Q: What does RPBE//r2SCAN+rVV10 give for the etch step (*Si)2(*SiCl)SiCl + Cl(g) → (*Si)(*SiCl)SiCl2 + *Si• (Cl• breaking the Si-Si back bond) on Si(100)(2×1)-Cl, one Cl atop each dimer atom (lateral cell area of 1.18 nm²) (remark: not checked against measurements; without the halogen atom's spin-orbit coupling)?
A: The adsorption energy before reaction (negative if bound) is -0.15 eV.

Task: estimate the HSE06-D3(BJ)//r2SCAN+rVV10 result for the etch step (*N)2(*NH)SiF + COF2(g) → (*N)2SiF2 + *NH(COF) (COF2 breaking the Si-N back bond (to *NH)) on amorphous Si3N4 with 4.3 F and 4.3 NH per nm² (at the Si that starts bonded to F at 1.59, N at 1.69, N at 1.80 and N at 1.84 Å, whose 1.69 Å bond breaks, 1.16 nm² cell) (remark: not checked against measurements; one patch of a glass that a learned potential made; one site of one small amorphous model; the surface is metastable, as it has a lower form).
Answer: adsorption energy before reaction (negative if bound) -0.36 eV

Q: What does RPBE//r2SCAN+rVV10 give for the reaction O-WF3(OH)2* + H2O → O-WF2(OH)3* + HF (co-reactant's ligand exchange; following O-H* + WF6 → O-WF5* + HF and then O-WF5* + H2O → O-WF4(OH)* + HF and then O-WF4(OH)* + H2O → O-WF3(OH)2* + HF; the grafted W is bonded to one O of the surface) on α-cristobalite SiO₂(101) surface with 4.9 single silanol groups/nm² (periodic cell with a 1.63 nm² cross section) (remark: not checked against measurements)?
A: The adsorption energy before reaction (negative if bound) is -0.49 eV, the reaction energy (from the separated reactants to the separated products) is 0.43 eV, the reaction energy (from the separated reactants to the separated products, at the best site found) is 0.41 eV, the reaction energy (from the separated reactants to the adsorbed products, before desorption) is 0.10 eV and the desorption energy of the gaseous product is 0.32 eV.

Task: estimate the rev-vdW-DF2//r2SCAN+rVV10 result for the etch step (*Ge)2Ge(OH)2 + HF(g) → (*Ge)GeF(OH)2 + *GeH (HF breaking the Ge-Ge back bond; once the site has reacted with 1 H2O) on Ge(111), with one H on each top Ge atom (1.25 nm² cell) (remark: not checked against measurements).
Answer: adsorption energy before reaction (negative if bound) -0.59 eV, reaction energy (from the separated reactants to the product) -0.03 eV and reaction energy (from the separated reactants to the product, at the best site found) -0.06 eV